{"formula": "gas-phase dissociative electron attachment e⁻ + Mo(O)EtCl → MoOCl + C2H5⁻", "xc": "r2SCAN-D4//ωB97X-D3(BJ)", "remark": "not checked against measurements; a ground state's spin is unsure", "0 K thermochemical threshold energy [eV]": 2.84}
{"formula": "gas-phase dissociative electron attachment e⁻ + GaCl(NEtMe) → GaCl + NEtMe⁻", "xc": "PBE0-D3(BJ)//ωB97X-D3(BJ)", "remark": "not checked against measurements", "0 K thermochemical threshold energy [eV]": 0.32}
{"formula": "gas-phase negative ion formation via e⁻ + SiFClI → SiClI + F⁻", "xc": "PBE0-D3(BJ)//ωB97X-D3(BJ)", "remark": "not checked against measurements", "0 K thermochemical threshold energy [eV]": 1.45}
{"formula": "electron-impact cracking of AlCl2(NiPr2) gas to AlCl2⁺ + NiPr2 + 2e⁻", "xc": "PBE0-D3(BJ)//ωB97X-D3(BJ)", "remark": "not checked against measurements", "0 K thermochemical threshold energy [eV]": 11.67}
{"formula": "gas-phase dissociative ionization e⁻ + PH2(NEt2) → PH(NEt2) + H⁺ + 2 e⁻", "xc": "CCSD(T)//ωB97X-D3(BJ)", "remark": "not checked against measurements", "0 K thermochemical threshold energy [eV]": 16.70}
{"formula": "the gas-phase ion-pair formation e⁻ + Ni(O2CH) → Ni⁺ + O2CH⁻ + e⁻", "xc": "PBE0-D3(BJ)//ωB97X-D3(BJ)", "remark": "not checked against measurements", "0 K thermochemical threshold energy [eV]": 8.35}
{"formula": "reaction LaCl3(C2H4)(g) + e⁻ → LaCl3⁻(g) + C2H4(g)", "xc": "B2GP-PLYP-D3(BJ)//ωB97X-D3(BJ)", "remark": "not checked against measurements", "0 K thermochemical threshold energy [eV]": -0.71}
{"formula": "electron-induced cleavage of a free MoBr(CO)3 molecule into neutral MoBr(CO)2, the CO⁺ fragment ion and 2 outgoing electrons", "xc": "ωB97M-V//ωB97X-D3(BJ)", "remark": "not checked against measurements; a ground state's spin is unsure", "0 K thermochemical threshold energy [eV]": 15.89}
{"formula": "gas-phase dissociative ionization e⁻ + Co(CO)2(NO)(NCMe) → Co(CO)2(NO) + MeCN⁺ + 2 e⁻", "case": "NCMe: acetonitrile", "xc": "B2GP-PLYP-D3(BJ)//ωB97X-D3(BJ)", "remark": "not checked against measurements", "0 K thermochemical threshold energy [eV]": 13.15}
{"formula": "electron-impact cracking of NiCl(OH) gas to NiCl⁺ + OH + 2e⁻", "xc": "CCSD(T)//ωB97X-D3(BJ)", "remark": "not checked against measurements", "0 K thermochemical threshold energy [eV]": 13.11}
{"formula": "gas-phase dissociative electron attachment e⁻ + BMe2(OiPr) → BMe(OiPr)⁻ + CH3", "xc": "ωB97M-V//ωB97X-D3(BJ)", "remark": "not checked against measurements", "0 K thermochemical threshold energy [eV]": 4.22}
{"formula": "process SbOCl3(g) + e⁻ → SbOCl2⁺(g, rearranged) + Cl(g) + 2e⁻", "xc": "r2SCAN-D4//ωB97X-D3(BJ)", "remark": "not checked against measurements", "0 K thermochemical threshold energy [eV]": 12.03}
{"formula": "gas-phase dissociative electron attachment e⁻ + PPhCl2 → PPhCl⁻ + Cl", "xc": "ωB97M-V//ωB97X-D3(BJ)", "remark": "not checked against measurements", "0 K thermochemical threshold energy [eV]": 1.71}
{"formula": "gas-phase dissociative electron attachment e⁻ + BMe2(OSiH3) → BMe(OSiH3) + CH3⁻", "xc": "r2SCAN-D4//ωB97X-D3(BJ)", "remark": "not checked against measurements", "0 K thermochemical threshold energy [eV]": 4.16}
{"formula": "gas-phase dissociative ionization e⁻ + Ge(OH)(dmamp) → Ge(OH)⁺ + dmamp + 2 e⁻", "case": "dmamp: 1-dimethylamino-2-methyl-2-propoxo", "xc": "B2GP-PLYP-D3(BJ)//ωB97X-D3(BJ)", "remark": "not checked against measurements", "0 K thermochemical threshold energy [eV]": 11.53}
{"formula": "the gas-phase dissociative ionization e⁻ + GaF2I → GaF2 + I⁺ + 2 e⁻", "xc": "PBE0-D3(BJ)//ωB97X-D3(BJ)", "remark": "not checked against measurements", "0 K thermochemical threshold energy [eV]": 13.28}